{"compound": "neutral complex [Zr(C4H3O6)(OH)(H2O)3] in water", "system": "pentagonal bipyramidal, singlet, ligand bound by 1 alcohol O and 2 carboxyl O, protonated at alcohol O; ligand, in any protonation state: L-tartrate", "method": "B3LYP-D4/C-PCM with no outer waters", "max. harmonic vib. freq. [cm⁻¹]": 3888}
{"compound": "aqueous [Ti(C5H8NO2)(OH)3(H2O)]", "system": "distorted octahedral, singlet, ligand bound by 1 amine N and 1 carboxyl O; ligand, in any protonation state: L-prolinate", "method": "B3LYP-D4/C-PCM with no outer waters", "max. harmonic vib. freq. [cm⁻¹]": 3832}
{"compound": "[SbCl(OH)5]⁻(aq)", "system": "octahedral, spin multiplicity 1", "method": "B3LYP-D4/C-PCM with no outer waters", "max. harmonic vib. freq. [cm⁻¹]": 3778}
{"compound": "[Ru(NO3)(OH)(H2O)4]+ (solvent: water)", "system": "octahedral, doublet, ligand bound by 1 O; ligand, in any protonation state: nitrate", "method": "B3LYP-D4/C-PCM with no outer waters", "remark": "a structure keeps a stray imaginary mode", "max. harmonic vib. freq. [cm⁻¹]": 3785}